| Crystal | Space group | Case | Method | N(E) within ~0.4 eV of E_F [states/eV per atom] |
|---|---|---|---|---|
| Ta2Si | I4/mcm | Pd substituting for Si, 1 in 8 | r2SCAN meta-GGA | 0.556 |
| Nb2 Ti1 | I4/mmm, no. 139 | neutral titanium-site vacancy (V(Ti)), 27-atom cell | DFT (PBEsol) | 1.462 |
| Sc4RuCo | I422 | neutral Co vacancy, 24-atom cell | DFT (PBEsol) | 1.098 |
| B1 C2 Ga3 Ni9 | P-3m1, no. 164 | - | HSE06 hybrid DFT | 0.328 |